formula & space group & system & method & remark & unit cell dimension a [Å] & lattice parameter b [Å] & lattice constant c [Å] & ⟨d_NN⟩ (dopant site, 14-fold coordination) [Å] & relative variation of the volume per atom [%] \\
\hline
monoclinic Ag₆Zn₆Sn & C2/m & substitutional Cu on the Ag site (site 3 of 3), on 1 of 12 sublattice sites & r²SCAN & doubtful: the cells may differ in a second way, such as a distortion that only some of them made, so their differences needn't come from the stated change & 10.86 & 8.763 & 5.074 & 2.909 & -0.897 \\